r2SCAN+U gives trigonal ScFeZn2O5 in P-3m1 a maximum atomic magnetic moment μ_max of 3.78 μB, a volume magnetization μ_0M of 0.00 T and a min(E_non-FM) − E_FM of -227 meV per magnetic atom.

r2SCAN+U predicts that orthorhombic MoBiO4 in Pna21 has a maximum atomic magnetic moment μ_max of 0.50 μB, a volume magnetization μ_0M of 0.00 T and a min(E_non-FM) − E_FM of -1 meV per magnetic atom.

r2SCAN+rVV10 gives Cu2Ni3S4 in C2 (remark: the magnetic order is undecided) a maximum atomic magnetic moment μ_max of 0.62 μB, a volume magnetization μ_0M of 0.00 T, a magnitude of the spin polarisation P at the Fermi energy of 0.00 % and a min(E_non-FM) − E_FM of -1 meV per magnetic atom.

r2SCAN predicts that orthorhombic Nb2SiO5 in Fdd2 has a maximum atomic magnetic moment μ_max of 0.68 μB, a volume magnetization μ_0M of 0.00 T and a min(E_non-FM) − E_FM of -32 meV per magnetic atom.

r2SCAN gives triclinic RuCo5La4 in P-1 a maximum atomic magnetic moment μ_max of 1.70 μB, a volume magnetization μ_0M of 0.00 T, a magnitude of the spin polarisation P at the Fermi energy of 0.00 % and a min(E_non-FM) − E_FM of -40 meV per magnetic atom.

r2SCAN predicts that monoclinic Y4Ge in P21/c has a maximum atomic magnetic moment μ_max of 0.37 μB, a volume magnetization μ_0M of 0.15 T and a magnitude of the spin polarisation P at the Fermi energy of 32 %.

r2SCAN predicts that orthorhombic AlGaCo in Cmcm has a maximum atomic magnetic moment μ_max of 0.46 μB, a volume magnetization μ_0M of 0.00 T and a magnitude of the spin polarisation P at the Fermi energy of 0.00 %.

r2SCAN+U predicts that rhombohedral Mo3Al2Fe2Na2O16 in R3m has a maximum atomic magnetic moment μ_max of 3.83 μB, a volume magnetization μ_0M of 0.00 T and a min(E_non-FM) − E_FM of -232.9 meV per magnetic atom.

r2SCAN+rVV10 predicts that monoclinic FeMnMgS3 in Cc has a maximum atomic magnetic moment μ_max of 4.10 μB, a volume magnetization μ_0M of 0.09 T and a min(E_non-FM) − E_FM of -147 meV per magnetic atom.

r2SCAN+U+rVV10 gives Cs2MoCl6 in Fm-3m (remark: the magnetic order is undecided) a maximum atomic magnetic moment μ_max of 1.45 μB, a volume magnetization μ_0M of 0.09 T and a min(E_non-FM) − E_FM of 0.0 meV per magnetic atom.

r2SCAN gives tetragonal Lu4O5 in I4cm (remark: the magnetic order is undecided) a maximum atomic magnetic moment μ_max of 0.08 μB and a volume magnetization μ_0M of 0.08 T.

r2SCAN gives monoclinic Cu3Ni3Te in C2/m (remark: the magnetic order is undecided) a maximum atomic magnetic moment μ_max of 0.51 μB, a volume magnetization μ_0M of 0.07 T, a magnitude of the spin polarisation P at the Fermi energy of 21 % and a min(E_non-FM) − E_FM of 0.0 meV per magnetic atom.

r2SCAN+U gives monoclinic Co4VO10P in C2 a maximum atomic magnetic moment μ_max of 2.91 μB, a volume magnetization μ_0M of 0.00 T and a min(E_non-FM) − E_FM of -116 meV per magnetic atom.

r2SCAN gives hexagonal FeMn2HoB2 in P6/mmm (remark: 4f moments left out) a maximum atomic magnetic moment μ_max of 2.33 μB, a volume magnetization μ_0M of 1.04 T, a magnitude of the spin polarisation P at the Fermi energy of 50 % and a min(E_non-FM) − E_FM of 6 meV per magnetic atom.

r2SCAN+U gives monoclinic V2NbO6 in P21 (remark: the magnetic order is undecided) a maximum atomic magnetic moment μ_max of 1.45 μB, a volume magnetization μ_0M of 0.00 T and a min(E_non-FM) − E_FM of 0.0 meV per magnetic atom.

r2SCAN+U gives rhombohedral Pt2Fe3NaO9 in R-3c (remark: the magnetic order is undecided) a maximum atomic magnetic moment μ_max of 3.80 μB, a volume magnetization μ_0M of 0.35 T and a min(E_non-FM) − E_FM of -227 meV per magnetic atom.